r²SCAN ΔSCF predicts that a Zn atom (neighbours O at 1.90, 1.94 and 2.23 Å; H at 1.60 Å; nearest metal Zn at 2.84 Å; 1.6 Å from the defect) at interstitial H (charge -1; as H on metal; nearest metals Zn at 1.6 Å, Zn at 2.0 Å, Zn at 2.6 Å, Ga at 3.1 Å and Ga at 3.2 Å) in a-InGaZnO4 (low density, 5.53 g/cc) (remark: not checked against measurements; a learned potential made the glass; usually not the lowest form at this charge; without the cell's charged background, about 0.2 eV higher per unit of positive charge) has a zinc 2p core-level binding energy minus its mean value in the film without defects of -0.33 eV.